According to the RPA on formation and cohesion (on r2SCAN's orbitals), RuTa2V (Fm-3m) has a random-phase-approximation (RPA) formation energy of -0.25 eV per atom. According to the RPA on formation and cohesion (on r2SCAN's orbitals), Al3FeTc2 (Pmmm) has a random-phase-approximation (RPA) formation energy of -0.24 eV per atom and a RPA cohesive energy of 4.87 eV per atom.